Computed values

Formula; Theory; Remark; Work of separation [J/m^2]
Pt (110) on top of Si2CN4 (100), coincidence cell 2; r²SCAN+rVV10; this method failed a lab check: work of separation; 1.72